Computed values

With HSE06 on r2SCAN geometries, we obtain for an O atom (bonded to 1 In, 1 Ga and 1 Zn; 3.65 Å from the defect) at an O vacancy (charge 0; the missing O was bonded to 2 In and 2 Zn; nearest metals In at 2.1 Å, In at 2.1 Å, Zn at 2.5 Å, Zn at 2.6 Å and Ga at 3.7 Å) in a-InGaZnO4 at a low density of 5.24 g/cm³ (remark: such values missed their lab check; a learned potential made the glass; includes a lasting rearrangement of the glass) a quadrupole coupling C_Q of ¹⁷O of 5.16 MHz.